First-principles data

Formula	Space group	Method	Remark	Highest zone-center phonon frequency [cm-1]
Ga5SeS4	Immm	PET-OMAD-S (machine-learned potential)	without LO-TO splitting	213
LaInWO6	P312	PET-OMat-S (machine-learned potential)	without LO-TO splitting	745